A F–F defect pair (F$_{\mathrm{O}}$–F$_{\mathrm{O}}$) in monoclinic HfO$_2$ (charge 0, on the O site with 3 Hf at 2.04 to 2.14 Å, atom: Hf with 5 O at 2.04 to 2.36 Å and 2 F at 2.20 to 2.58 Å, 1.9 Å from the defect) was studied in PBEsol ΔSCF on r²SCAN geometries (remark: such values missed their lab check, which had only other elements; the frozen core may make Hf's shifts 10 to 20% too large), where its ΔE$_B$(Hf 4f) relative to the perfect crystal equals -0.17 eV.
Within r²SCAN ΔSCF on HSE06 geometries, a Hf atom (bonded to 6 O at 2.02 to 2.22 Å; 2.4 Å from the defect's centre; 1.5 Å into the monoclinic HfO2 from the interface) at an O vacancy (charge -1; spin moment 1 μB; 0.2 Å into the monoclinic HfO2 from the interface) in a stack of monoclinic HfO2(001) on amorphous SiO2 (remark: atoms' shifts narrowly missed their lab check; one small model of the interface; the mean of any spin-split line; the frozen core made Hf's shifts 21% too large in test molecules) is found to have a Hf 4f core-level shift relative to the same atom in the defect-free structure of -1.42 eV.
Within PBEsol ΔSCF on HSE06 geometries, a Hf atom (bonded to 7 O at 2.10 to 2.31 Å; 3.0 Å into the amorphous Hf0.5Zr0.5O2 from the interface) in a stack of a-Hf$_{0.5}$Zr$_{0.5}$O$_2$/a-SiO$_2$ stack (remark: atoms' shifts narrowly missed their lab check; one small model of the interface; the frozen core made Hf's shifts 21% too large in test molecules) is found to have a Hf 4f binding energy shift relative to the average inside the amorphous Hf$_{0.5}$Zr$_{0.5}$O$_2$ of 0.25 eV, a Hf 4f XPS shift (initial-state part, referenced to the average peak position inside the amorphous Hf$_{0.5}$Zr$_{0.5}$O$_2$ film) of 0.24 eV and a final-state contribution to the Hf 4f core-level shift relative to the mean line inside the amorphous Hf$_{0.5}$Zr$_{0.5}$O$_2$ of 0.01 eV.
An Al–vacancy defect pair (Al$_{\mathrm{Zr}}$–V$_{\mathrm{O}}$) in ordered Hf$_{0.5}$Zr$_{0.5}$O$_2$ (space group Pc, #7) (polar orthorhombic phase, Hf and Zr in alternate (001) planes, charge +1, on the O site with 2 Zr at 2.04 to 2.16 Å and 1 Hf at 2.13 Å, atom: Hf with 6 O at 2.01 to 2.15 Å, 2.3 Å from the defect) was studied in PBEsol ΔSCF on r²SCAN geometries (remark: such values missed their lab check, which had only other elements; the frozen core may make Hf's shifts 10 to 20% too large), where its ΔE$_B$(Hf 4f) relative to the perfect crystal equals 0.25 eV.
A Hf atom (bonded to 6 O at 1.99 to 2.61 Å; 3.7 Å from the defect's centre; 0.6 Å into the amorphous HfO2 from the interface) at an O vacancy (charge +1; spin moment 1 μB; 4.1 Å into the amorphous HfO2 from the interface) in a stack of a-HfO$_2$/a-Al$_2$O$_3$ stack was studied in HSE06 ΔSCF (remark: atoms' shifts narrowly missed their lab check; one small model of the interface; the mean of any spin-split line; includes a wider rearrangement of the stack; includes a move of the unpaired electrons, which photoemission may not show; the frozen core made Hf's shifts 21% too large in test molecules), where its Hf 4f core-level shift relative to the same atom in the defect-free structure equals -0.82 eV.
Within LAK ΔSCF on r²SCAN geometries, a Hf atom (bonded to 7 O at 2.04 to 2.35 Å; 2.8 Å from the defect's centre; 3.5 Å into the amorphous HfO2 from the electrode's outer plane) at H on O's site (2.6 Å into the amorphous HfO2 from the electrode's outer plane) in a stack of a-HfO$_2$ between two TiN(001) contacts (5.2 extra O/nm²) (remark: atoms' shifts narrowly missed their lab check; one small model of the interface; the stack has a lower, rebuilt form; atoms move off their sites; a final state screened by an electron from the metal, up to 1 eV under the poorly screened one; the shift's zero is unsure by a few tenths of an eV; the frozen core made Hf's shifts 21% too large in test molecules) is found to have a Hf 4f core-level shift relative to the mean binding energy 3 to 5.5 Å from the metal in defect-free amorphous HfO$_2$ of 0.51 eV.
Within PBEsol ΔSCF on HSE06 geometries, a Hf atom (bonded to 5 O at 1.91 to 2.16 Å; 1.8 Å into the amorphous HfO2 from the SiO2/HfO2 interface nearest the channel's lower face) in a stack of HfO2/SiO2 on Si(110) (remark: atoms' shifts narrowly missed their lab check; one small model of the interface; a final state kept from drawing electrons into an empty level; the frozen core made Hf's shifts 21% too large in test molecules) is found to have a Hf 4f binding energy shift relative to the average inside the amorphous HfO$_2$ of 0.76 eV, a Hf 4f XPS shift (initial-state part, referenced to the average peak position inside the amorphous HfO$_2$ film) of 0.62 eV and a final-state contribution to the Hf 4f core-level shift relative to the mean line inside the amorphous HfO$_2$ of 0.14 eV.
A Hf atom (bonded to 5 O at 1.99 to 2.25 Å and 1 N at 2.25 Å; bonded to the added N; 0.6 Å into the amorphous HfO2 from the interface) at an O vacancy with added NH (charge 0; 1.0 Å into the amorphous In2O3 from the interface) in a stack of amorphous HfO2 on amorphous In2O3 was studied in PBEsol ΔSCF on HSE06 geometries (remark: atoms' shifts narrowly missed their lab check; one small model of the interface; the frozen core made Hf's shifts 21% too large in test molecules), where its ΔBE(Hf 4f) vs. the interior mean of defect-free amorphous HfO$_2$ equals -0.08 eV, its Hf 4f core-level shift in the initial-state approximation, relative to the average for atoms inside the amorphous HfO$_2$ in the absence of the defect equals 0.03 eV and its Hf 4f binding energy shift arising from final-state effects, relative to the average line inside the amorphous HfO$_2$ in the absence of the defect equals -0.11 eV.
Within HSE06 ΔSCF, a Hf atom (bonded to 7 O at 2.03 to 2.28 Å; 6.4 Å into the orthorhombic Hf0.5Zr0.5O2 from the interface) in a stack of orthorhombic Hf0.5Zr0.5O2(100) on amorphous Al2O3 (remark: atoms' shifts narrowly missed their lab check; one small model of the interface; the alloy is an ordered stand-in; the frozen core made Hf's shifts 21% too large in test molecules) is found to have a Hf 4f BE shift (vs. mean line inside orthorhombic Hf$_{0.5}$Zr$_{0.5}$O$_2$) of 0.03 eV.
A Hf atom (bonded to 5 O at 2.03 to 2.15 Å and 3 Ru at 3.05 to 3.57 Å; 2.8 Å into the amorphous HfO2 from the electrode's outer plane) in a stack of amorphous HfO2 between Ru(0001) electrodes was studied in PBEsol ΔSCF on r²SCAN geometries (remark: atoms' shifts narrowly missed their lab check; one small model of the interface; the stack has a lower, rebuilt form; a final state screened by an electron from the metal, up to 1 eV under the poorly screened one; the shift's zero is unsure by a few tenths of an eV; the frozen core made Hf's shifts 21% too large in test molecules), where its Hf 4f BE shift (reference: mean peak position in amorphous HfO$_2$, 3–5.5 Å from the metal) equals -0.25 eV, its initial-state contribution to the Hf 4f core-level shift relative to the mean line in the amorphous HfO$_2$ at 3 to 5.5 Å from the metal equals 0.19 eV and its Hf 4f binding-energy shift due to final-state effects (reference: average line in amorphous HfO$_2$, 3 to 5.5 Å from the metal) equals -0.44 eV.
A Hf atom (bonded to 7 O at 2.02 to 2.47 Å; 6.1 Å into the amorphous HfO2 from the interface) in a stack of HfO2 on Ga-terminated GaAs(001) was studied in HSE06 ΔSCF (remark: atoms' shifts narrowly missed their lab check; one small model of the interface; the frozen core made Hf's shifts 21% too large in test molecules), where its Hf 4f binding energy shift relative to the average inside the amorphous HfO$_2$ equals 0.28 eV.
A B–Hf defect pair (B$_{\mathrm{Si}}$–Hf$_{\mathrm{Si}}$) in α-quartz SiO$_2$ (charge -1, atom: Hf with 4 O at 1.89 to 1.95 Å, part of the defect) was studied in HSE06 ΔSCF on r²SCAN geometries (remark: such values missed their lab check, which had only other elements; the frozen core may make Hf's shifts 10 to 20% too large), where its ΔE$_B$(Hf 4f) relative to Hf_Si (q = 0) equals -1.17 eV.